r2SCAN predicts that SiGe (space group P21) has an enthalpy of formation of 0.0 eV per atom. PBE+U gives EuB₂Si₂ (space group I4/mcm, tetragonal) an enthalpy of formation of 0.0 eV per atom. r2SCAN predicts that TiIrSi2 (space group Pmn21) (remark: doubtful: it includes the strain energy of another functional's geometry) has an enthalpy of formation of -0.6 eV per atom. LDA gives ScInAlN₃ (space group P3m1, trigonal) an enthalpy of formation of -1.2 eV per atom. PBE gives CdZn6Se2Te5 (space group R3m) an enthalpy of formation of -0.5 eV per atom. PBE+U gives Cs₃V₃C₂O₁₂ (space group P6̄2m, hexagonal) an enthalpy of formation of -2.1 eV per atom. r2SCAN gives Y₆PbSn (space group P4/mmm, tetragonal) an enthalpy of formation of -0.4 eV per atom. PBE+D3(BJ) gives AuAlCl4 (space group R-3m) an enthalpy of formation of -0.5 eV per atom. LDA gives NiAs-type CrSe (remark: not the ground state; doubtful: it includes the strain energy of another functional's geometry) an enthalpy of formation of -0.2 eV per atom. PBEsol gives YSbTeSe (space group R3m, rhombohedral) an enthalpy of formation of -0.7 eV per atom. LDA predicts that Mn₃Pt₃Ni₂ (space group P4mm, tetragonal) (remark: not the ground state; doubtful: it includes the strain energy of another functional's geometry) has an enthalpy of formation of 0.1 eV per atom. LDA gives CoFe₂Pt₄Ni₅ (space group Pmm2, orthorhombic) an enthalpy of formation of -0.1 eV per atom.